Simulation summary

## orthorhombic antipolar ZrO₂ (space group No. 61, Pbca) containing magnesium on 3.12% and tantalum on 6.25% of its cation sites, σ = 0, single SQS configuration, Zr₂₉Ta₂MgO₆₄
r²SCAN+rVV10 results
mean qB(Ta): 3.04 e
mean qB(Zr): 2.69 e
mean qB(Mg): 1.78 e
mean qB(O): -1.34 e